Simulation summary

Na3Mg(CO3)(PO4) (P21/m), holes by r2SCAN with spin–orbit coupling (remark: The holes are so heavy that they may hop rather than move in bands, which the calculation assumes) => S (900 K, doping 1e+18 cm⁻³) 864 μV/K, S (900 K, doping 1e+19 cm⁻³) 666 μV/K, S (900 K, doping 1e+20 cm⁻³) 468 μV/K, S (900 K, doping 1e+21 cm⁻³) 269 μV/K
magnesium selenate (MgSeO4) (Pnma, no. 62) by r2SCAN meta-GGA => conduction-band Fröhlich electron–phonon coupling constant 2.75, polaron binding energy for electrons 162 meV, electron polaron mass 0.96 m_0, hole Fröhlich coupling constant 6.22, mean energy of the longitudinal polar phonons 57 meV
Sr2Bi2O5 (P21/m, no. 11), mobile electrons by r2SCAN with spin–orbit coupling => S (900 K, doping 1e+18 cm⁻³) -722 μV/K, S (900 K, doping 1e+19 cm⁻³) -523 μV/K, S (900 K, doping 1e+20 cm⁻³) -326 μV/K, S (900 K, doping 1e+21 cm⁻³) -134 μV/K
Sr5CaS6 (C2/m) by HSE06 hybrid DFT => electronic dielectric constant 4.23, refractive index 2.06, birefringence Δn 0.001, sub-bandgap reflectance 0.120, αe 39.4 Å³ per formula unit